{"compound": "InNi2Zr2", "space_group": "Cmmm, no. 65", "method": "SevenNet-l3i5 (machine-learned potential)", "remark": "without LO-TO splitting", "ω_max(Γ) [1/cm]": 209}
{"compound": "AuInLaZn2", "space_group": "I-4m2, no. 119", "method": "SevenNet-l3i5 (machine-learned potential)", "remark": "without LO-TO splitting", "ω_max(Γ) [1/cm]": 202}
{"compound": "La3NOS2", "space_group": "C2/m, no. 12", "method": "DFT (PBEsol)", "remark": "without LO-TO splitting", "ω_max(Γ) [1/cm]": 530}
{"compound": "Mn3Sn2", "space_group": "R-3m, no. 166", "method": "MACE-MPA-0 (machine-learned potential)", "remark": "not the ground state; without LO-TO splitting", "ω_max(Γ) [1/cm]": 172}
{"compound": "Zn7Ga3", "space_group": "P-1", "method": "DFT (PBEsol)", "remark": "without LO-TO splitting", "ω_max(Γ) [1/cm]": 230}
{"compound": "MgZr2Ir3", "space_group": "P4/mmm", "method": "PET-OMat-S (machine-learned potential)", "remark": "without LO-TO splitting", "ω_max(Γ) [1/cm]": 338}
{"compound": "In2SnO5", "space_group": "Cmcm", "method": "DFT (PBEsol)", "remark": "without LO-TO splitting", "ω_max(Γ) [1/cm]": 733}
{"compound": "CaY2Ag6", "space_group": "P6/mmm", "method": "PET-OMat-S (machine-learned potential)", "remark": "without LO-TO splitting", "ω_max(Γ) [1/cm]": 167}
{"compound": "ordered Cd0.6Hg0.4Se0.2Te0.8", "space_group": "R3m, no. 160", "method": "DFT (PBEsol)", "remark": "without LO-TO splitting", "ω_max(Γ) [1/cm]": 163}
{"compound": "CuOSeY", "space_group": "P4/nmm, no. 129", "method": "DFT (PBEsol)", "remark": "without LO-TO splitting", "ω_max(Γ) [1/cm]": 525}
{"compound": "AsNbO4", "space_group": "P-1, no. 2", "method": "rVV10", "remark": "without LO-TO splitting", "ω_max(Γ) [1/cm]": 809}
{"compound": "AgCu2Ni", "space_group": "R3m, no. 160", "method": "MACE-MPA-0 (machine-learned potential)", "remark": "without LO-TO splitting", "ω_max(Γ) [1/cm]": 240}
{"compound": "Bi3SbTe2", "space_group": "C2/c, no. 15", "method": "SevenNet-0 (machine-learned potential)", "remark": "doubtful: it relaxed to a cell whose proportions differ from the given one's by over 8%; without LO-TO splitting", "ω_max(Γ) [1/cm]": 103}
{"compound": "ordered Hf0.5Ti0.5VN2", "space_group": "R3m, no. 160", "method": "MACE-MPA-0 (machine-learned potential)", "remark": "without LO-TO splitting", "ω_max(Γ) [1/cm]": 547}
{"compound": "HgP2", "space_group": "Pna2_1, no. 33", "method": "DFT (PBEsol)", "remark": "without LO-TO splitting", "ω_max(Γ) [1/cm]": 457}
{"compound": "GaHf2Zn2", "space_group": "Cmmm, no. 65", "method": "PET-MAD-S 1.6 (machine-learned potential)", "remark": "without LO-TO splitting", "ω_max(Γ) [1/cm]": 262}